Computed values

Formula & Space group & Case & Method & Remark & Result & measured \\
\hline
intermetallic TaWRu₆ & P4/mmm & neutral boron at an interstitial site (Bᵢ), 32-atom supercell, elemental reference states & HSE06 & doubtful: it includes the strain energy of another functional's geometry & defect formation enthalpy ΔHf -2.1 eV & - \\
intermetallic MgGa₂ & P6₃/mmc & - & PET-OMAD-S (machine-learned potential) & - & ΔHf -0.1 eV/atom & MgGa2 (phase not stated): formation enthalpy -27.72 kJ/mol (derived from measured fusion and liquid mixing enthalpies, fusion and mixing calorimetry) \\
intermetallic Ru₅Ni₃Ir₃Co & Imm2 & - & r2SCAN & - & net magnetization 0.4 Bohr magnetons per atom & - \\
BiSeI & Pnma & bromine on the iodine site (BrI), site fraction 1/8 & r2SCAN & - & lattice constant a 8.926 angstrom; b-axis lattice constant 4.244 angstrom; lattice parameter c 10.99 angstrom; mean distance between the dopant and its 2 nearest neighbours 3.037 angstrom; relative change in volume per atom -0.981 % & - \\
cesium scandium cadmium chloride (CsScCdCl₆) & P312 & - & r2SCAN+SOC & doubtful: it includes the strain energy of another functional's geometry & ΔHf -2.1 eV/atom & - \\
magnesium zirconium antimonide (MgZrSb) & P4/nmm & - & r2SCAN+rVV10 & - & ΔHf -0.6 eV/atom & - \\
ruthenium iodide (RuI₃) & P6₃/mcm & cobalt on the ruthenium site (CoRu), site fraction 1/6 & r2SCAN+rVV10 & - & lattice constant a 6.977 angstrom; lattice parameter c 6.247 angstrom; mean distance between the dopant and its 6 nearest neighbours 2.610 angstrom; relative change in volume per atom 1.799 % & - \\
Pd5Au3 & Cmmm & - & PBEsol & - & bulk modulus B 194 GPa & - \\
sodium chromium selenide (NaCrSe₂) & P3̄m1 & neutral sodium vacancy (VNa), 36 atoms per supercell & HSE06 & - & theoretical widest gap in the density of states around EF 1.092 eV; net magnetic moment of the simulation cell (spin only) 26 Bohr magnetons; highest spin moment of any atom 3.195 Bohr magnetons & - \\
barium strontium tantalum oxide (Ba₃SrTa₂O₉) & P3̄m1 & rubidium on the barium site (RbBa) (12-fold site), x_Rb = 16.7% & r2SCAN & - & lattice constant a 6.003 angstrom; lattice parameter c 7.459 angstrom; mean distance between the dopant and its 12 nearest neighbours 3.000 angstrom; relative change in volume per atom -0.122 % & - \\
Ti3Nb2Al2C3 & R-3m & neutral Nb vacancy, 40-atom cell, from the pure elements & PBEsol & - & defect formation enthalpy ΔHf 5.0 eV & - \\
Al2TaNbO8 & Cm & neutral O vacancy (site 7 of 8), 36-atom cell, from the pure elements & HSE06 & - & defect formation enthalpy ΔHf 6.7 eV & - \\
intermetallic Hf₂CrIn & P4/mmm & - & r2SCAN & - & ΔHf -0.1 eV/atom & - \\
Ga2Al3P5 & R3m & (11-20) surface, 3.9 Å film & HSEsol & - & ionisation energy 6.4 eV & - \\
intermetallic HfGaAl & P4/nmm & (001)-oriented surface, 20.9-Å-thick slab & r2SCAN+D3(BJ)-ATM & - & average DOS within approximately ±0.2 eV of the Fermi level 0.432 states/eV per atom & - \\
intermetallic SrAg₅In & I4̄m2 & (100)-oriented surface, 7.2-Å-thick slab & BEEF-vdW & - & average DOS within approximately ±0.2 eV of the Fermi level 0.367 states/eV per atom & - \\
titanium zinc nitride (Ti₃Zn₃N) & Fd3̄m & sulfur on the nitrogen site (SN), site fraction 1/4 & HSE06 & - & average DOS within approximately ±0.4 eV of the Fermi level 0.492 states/eV per atom & - \\
CrPt12Pd3 & P4/mmm & - & LDA & doubtful: it includes the strain energy of another functional's geometry & ΔHf -0.1 eV/atom & - \\
intermetallic Ag₃Sn & P6₃/mmc & neutral tin antisite on the silver site (SnAg), 24 atoms per supercell & LDA & - & average DOS within approximately ±0.4 eV of the Fermi level 0.279 states/eV per atom & - \\
intermetallic Sc₄Ir₃Ag & R3̄m & (112̄0)-oriented surface, 6.8-Å-thick slab & PBEsol & - & E_surf 1.7 J/m2 & - \\
yttrium bismuth sulfide (Y₃Bi₂S) & P3̄m1 & - & PBEsol & without LO-TO splitting & top zone-centre optical mode 246 1/cm & - \\
titanium phosphide (TiP) & I4₁md & - & SOGGA & - & average DOS within approximately ±0.4 eV of the Fermi level 0.859 states/eV per atom; spin polarization near EF -3.73 %; highest spin moment of any atom 0.251 Bohr magnetons & - \\
intermetallic Ti₃Cu₄ & I4/mmm & magnesium on the titanium site (MgTi) (10-fold site), site fraction 1/15 & HSE06 & - & average DOS within approximately ±0.4 eV of the Fermi level 0.336 states/eV per atom; spin polarization near EF -2.52 %; net magnetic moment of the simulation cell (spin only) 1.106 Bohr magnetons; highest spin moment of any atom 0.333 Bohr magnetons & - \\
Rb2PdAgF6 & I4/mmm & neutral Ag interstitial, 30-atom cell, from the pure elements & SG4 & doubtful: it includes the strain energy of another functional's geometry & defect formation enthalpy ΔHf 2.4 eV & - \\